DFT results

HSE06 hybrid DFT predicts that AlBP2 (space group P3m1) (under uniaxial strain of +2% in the [11-20] direction) has a computed smallest valence-to-conduction band gap at the same k-point of 1.912 eV. DFT-LDA gives HfTi2Sb (space group P4/mmm) a cell volume per atom of 18.1 Å³/atom. HSE06 hybrid DFT predicts that BiCdSrF (space group P4/nmm) (under uniaxial strain of +1% in the [110] direction) has a computed bandgap energy of 0.88 eV. In experiments on NbSi2 (hexagonal, P6222), the density is 5.45 g/cm³. r2SCAN meta-GGA predicts that NbSi2 (space group Cmcm) has a density of 5.495 g/cc, an average nearest-neighbor distance ⟨d_NN⟩ of 2.516 Å, a lattice parameter a of 3.542 Å, a cell parameter along the c axis of 3.568 Å and an average distance from the Nb site to its 10 nearest neighbors of 2.712 Å.